DFT results

## YZnPS, As substituting for S in a sheet, 1 in 8
r2SCAN meta-GGA results
remark: doubtful
ionization energy: 6.15 eV

## Sc3Ga2N5, (001) film, about 8 Å thick ({110} on the underlying cubic axes)
MVS results
ionization energy: 3.09 eV

## orthorhombic BaAg2VS4 (I222, no. 23), (010) slab, 3.5 Å film
HSE06 hybrid DFT results
ionization energy: 5.97 eV

## trigonal MgCd2Se2Te (P3m1, no. 156), (11-20) slab, 4.4 Å film
HSE06 hybrid DFT results
ionization energy: 6.37 eV

## AgSbS (Pnma), (100) surface, 12.3 Å film
HSE12s+SOC results
ionization energy: 5.15 eV

## tetragonal ordered Mg0.4Zn0.6S (I-4m2, no. 119), (100) slab, 7.7 Å film
r2SCAN+D3(BJ) results
ionization energy: 6.48 eV

## PtSnSe, thin (100)-oriented layer, about 9 Å thick, with Si for the outermost Sn
DFT-LDA results
ionization energy: 5.15 eV

## cubic Rb2MgCdF6 (Fm-3m, no. 225), (110) slab, 11.9 Å film
BLYP+D3(BJ) results
ionization energy: 6.52 eV

## triclinic BaI4 (P-1, no. 2), (100) slab, 17.2 Å film
DFT (PBEsol) results
ionization energy: 5.89 eV

## Na2PtI6 (R-3), sheet, 2 layers
HSE06+D3(BJ) results
ionization energy: 6.88 eV

## BaAuSbSe3 (P21/m), (010) surface, 8.1 Å film
HSE06 hybrid DFT results
ionization energy: 5.37 eV

## monoclinic BiInSb2Te6 (Pm, no. 6), nanosheet, 1 layer
HSE06+D3(BJ) results
remark: doubtful
ionization energy: 5.34 eV

## trigonal SrMg2As2 (P-3m1, no. 164), (10-11) slab, 10.1 Å film
BEEF-vdW results
ionization energy: 4.05 eV

## CaBi2O4 (Fdd2), (010) surface, 8.9 Å film
r2SCAN meta-GGA results
ionization energy: 5.06 eV

## orthorhombic CsRbTlBi (Imm2, no. 44), (010) slab, 9.4 Å film
HISS results
ionization energy: 2.38 eV

## trigonal In2GaPSb2 (P3m1, no. 156), (11-20) slab, 8.7 Å film
HSEsol results
ionization energy: 5.13 eV